DFT results

Q: What does r2SCAN+rVV10 give for the reaction SiH4(g) → SiH3* + H* (dissociative adsorption; SiH3 goes to the Ge atom and H to the Si atom) at two neighbouring rebonded atoms at a step's foot (bare Si and bare Ge) on otherwise H-covered Si(001)-2×1 with rebonded SB steps (4.73 nm² cell)?
A: The length of the new Si-Ge bond in the product is 2.37 Å and the length of the new H-Si bond in the product is 1.49 Å.

Task: estimate the r2SCAN+rVV10 result for the reaction SiH2Cl2(g) → SiH2Cl* + Cl* (dissociative adsorption; SiH2Cl goes to the Ge rest atom and Cl to the Ge adatom) at an adatom and the nearest rest atom (bare Ge and bare Ge) on adatom-reconstructed clean Ge(111)-2×2 (in-plane supercell area 1.66 nm²).
Answer: length of the new Si-Ge bond in the product 2.38 Å and length of the new Cl-Ge bond in the product 2.20 Å